formula	system	method	remark	result
a free-standing (111) film of 5 cation layers cut from monoclinic (P21/c) HfO2	at -3% biaxial strain, bare	r2SCAN+rVV10	not checked against measurements	interlayer spacing between cation layers 1 and 2 (numbered from the surface, averaged over both faces) 2.884 Å; interlayer spacing between cation layers 2 and 3 (numbered from the surface, averaged over both faces) 2.912 Å
unsupported (001) nanosheet comprising 6 cationic layers of orthorhombic Pca21-Hf0.5Zr0.5O2	polar axis c, Hf and Zr in alternate planes, with 1 NH3 taken up on each face per 26 Å² cell, faces named by its polarization as cut	r2SCAN+rVV10	not checked against measurements; the film left that phase as it relaxed, and what it became depends on the search	d_1,2 (cation layers numbered from the P+ surface) 2.272 Å; d_2,3 (cation layers numbered from the P+ surface) 2.837 Å; d_3,4 (cation layers numbered from the P+ surface) 2.301 Å; d_4,5 (cation layers numbered from the P+ surface) 2.838 Å; d_5,6 (cation layers numbered from the P+ surface) 2.278 Å
unsupported (101) nanosheet comprising 6 cationic layers of orthorhombic Pca21-ZrO2	polar axis c, 1×2 cell, with 1 × (O²⁻ added on the positive face and O²⁻ taken off on the negative face) per 74 Å² cell	r2SCAN+rVV10	not checked against measurements	d_1,2 (cation layers numbered from the P+ surface) 1.463 Å; d_2,3 (cation layers numbered from the P+ surface) 1.964 Å; d_3,4 (cation layers numbered from the P+ surface) 1.790 Å; d_4,5 (cation layers numbered from the P+ surface) 1.889 Å; d_5,6 (cation layers numbered from the P+ surface) 1.683 Å
freestanding anatase (I41/amd) TiO2 (101) slab with 4 cation layers	at +2% biaxial strain, bare	r2SCAN+rVV10	not checked against measurements	interlayer spacing between cation layers 1 and 2 (numbered from the surface, averaged over both faces) 3.461 Å; interlayer spacing between cation layers 2 and 3 (numbered from the surface, averaged over both faces) 3.433 Å